Simulation summary

1. a-SiO₂ with CH₃ bonded to surface Si at 4.1 groups/nm², surface C atom (bonded to 3 H, and to N of the adsorbate; 2.4 Å above the adsorbate-free surface's top heavy atom) beside reacted NF3 (split into CH3F2N (with CH3 from the slab, with no bond to the surface) and F (on Si)), at a coverage of 0.69/nm²: HSE06 ΔSCF on r2SCAN+rVV10 geometries (remark: its lab check passed, but had no case like this; one small patch, and a learned potential made the glass; other products may be lower) E_B(C 1s) (adsorbate-free surface E_vac = 0, calibrated to one experimental line) 291.97 eV